## Sr₂ZrSnO₆ (Amm2, #38)
PBEsol results
calculated band gap: 2.6 eV

## Pb₂HfZrO₆ (P4/mmm, #123), at 4 GPa
PET-OMat-S (machine-learned potential) results
volume: 14 Å³ per atom

## Ge2As2Te5 (P-3m1), +3% uniaxial strain along [11-20], other dimensions held
LDA results
energy relative to the unstrained cell: 7.327 meV/atom
uniaxial stress, positive in tension: 3.161 GPa

## MgBeSe₂ (P6₃mc, #186)
PBEsol+D3(BJ) results
remark: doubtful
elastic constant C44: 12.19 GPa

## Pb₂Sn₈Se₅Te₅ (Cm, #8), (001) plane strained biaxially by -1.6%
PBEsol results
volume: 29 Å³ per atom

## CoNiGe₂ (Pmn2₁, #31)
r2SCAN results
longest distance from Co to its first shell of neighbours: 2.890 Å

## orthorhombic barium orthosilicate (Pnma, #62), at 4 GPa
LDA results
calculated band gap: 5.0 eV

## HfOSe (F-43m)
PBE results
volume: 17 Å³ per atom

## HgZn3Te4 (Cm)
MACE-MPA-0 (machine-learned potential) results
lowest optical phonon at the zone centre (negative if imaginary): 29.31 cm⁻¹

## B33 CuZr
revPBE results
formation energy: -0.1 eV per atom

## SnPbO₂ (P4/nmm, #129)
LDA results
mean electron effective mass: 0.26 electron masses

## Ca₂FeVO₆ (P4/mmm, #123)
PBE results
formation energy: -2.4 eV per atom